DFT results

amorphous Si3N4 with 4.3 NH2 and 4.3 NH per 100 Å² of surface, reaction N-H* + Ru(EtCp)(NC4H4) → N-Ru(EtCp)* + pyrrole (Ru(EtCp)(NC4H4) = (ethylcyclopentadienyl)(pyrrolyl)ruthenium) at a full inhibitor layer of acetic acid (bound by AcOH + NH2* → C2H3O2* + NH3; 4.3 per nm²), less one molecule per cell,, 1.16 nm² supercell; r2SCAN+rVV10 (remark: one patch of a glass that a learned potential made; the slab has a lower form); reacting H-N distance at the transition state (shortest of 4) 1.02 Å; reacting H-N distance at the transition state (longest of 4) 2.40 Å; reacting Ru-N distance at the transition state (shorter of two) 2.23 Å; reacting Ru-N distance at the transition state (longer of two) 3.27 Å; reacting Ru-C distance at the transition state (shortest of 4) 2.45 Å; reacting Ru-C distance at the transition state (longest of 4) 4.03 Å
non-crystalline HfO2 with 6.7 surface OH groups per square nanometer, reaction [C4H10O3Si]H* + HfCp(NMe2)3 → [C4H10O3Si]Hf(C5H5)(NMe2)2* + HNMe2 (HfCp(NMe2)3 = (cyclopentadienyl)tris(dimethylamido)hafnium) at a full inhibitor layer of butyltrihydroxysilane (bound by Si(nBu)(OH)3 + OH* → SiC4H11O3* + H2O; 4.2 per nm²), less one molecule per cell,, 1.19 nm² supercell; r2SCAN+rVV10 (remark: an unconfirmed saddle; one patch of a glass that a learned potential made; the reference layer relaxed to a lower form); reacting H-N distance at the transition state 1.28 Å; reacting Hf-O distance at the transition state 3.80 Å; reacting O-H distance at the transition state 1.23 Å; reacting Hf-N distance at the transition state 2.20 Å
amorphous SiO2 with 4.1 OH per nm², reaction O-H* + HfCp(NMe2)3 → O-Hf(C5H5)(NMe2)2* + HNMe2 (HfCp(NMe2)3 = (cyclopentadienyl)tris(dimethylamido)hafnium) at a full inhibitor layer of trimethoxy(phenyl)silane (bound by SiPh(OMe)3 + H* → SiC8H11O2* + CH4O; 2.1 per nm²), less one molecule per cell,, 1.45 nm² cell; r2SCAN+rVV10 (remark: one patch of a glass that a learned potential made; the reference layer relaxed to a lower form; the slab has a lower form); reacting H-N distance at the transition state 1.37 Å; reacting Hf-O distance at the transition state 3.49 Å; reacting O-H distance at the transition state 1.16 Å; reacting Hf-N distance at the transition state 2.16 Å
non-crystalline Al2O3 with 7.2 surface OH groups per square nanometer, reaction O-H* + Hf(NMe2)4 → O-Hf(NMe2)3* + HNMe2 (Hf(NMe2)4 = tetrakis(dimethylamido)hafnium) at a full inhibitor layer of bis(dimethylamino)dimethylsilane (bound by SiMe2(NMe2)2 + H* → SiC4H12N* + C2H7N; 1.8 per nm²), less one molecule per cell,, 1.11 nm² supercell; r2SCAN+rVV10 (remark: one patch of a glass that a learned potential made; the slab has a lower form); reacting H-N distance at the transition state 1.51 Å; reacting Hf-O distance at the transition state 2.19 Å; reacting O-H distance at the transition state 1.08 Å; reacting Hf-N distance at the transition state 2.21 Å
pristine TiN(100), reaction RuCp2 → C10H9Ru* + H* (by C-H scission, with the H going to the surface's N; RuCp2 = bis(cyclopentadienyl)ruthenium) at a full inhibitor layer of 3-hexyne (bound by hexyne → C6H9* + ½ H2; 2.8 per nm²), less one molecule per cell,, 1.78 nm² supercell; r2SCAN+rVV10; reacting H-N distance at the transition state 1.24 Å; reacting C-H distance at the transition state 1.44 Å; reacting C-Ti distance at the transition state 2.40 Å